* Hf2ZrSe2Te4 in P3m1, #156, +1.6% strain along [11-20], no Poisson relaxation: r²SCAN+D3(BJ) (remark: without LO-TO splitting) highest Γ-point phonon frequency 235 1/cm
* CsRbGeBr4 in I4mm, #107, (110) in-plane biaxial strain of -1%: evGW0@r²SCAN computed energy gap 2.38 eV